Calculated properties

| Compound | Space group | Case | Functional | Energy relative to the P-1 ordering [meV atom⁻¹] |
|---|---|---|---|---|
| SnSiGe2O8 | C2/m | C2/m ordering, 67% unlike pairs | DFT-r2SCAN | -11.06 |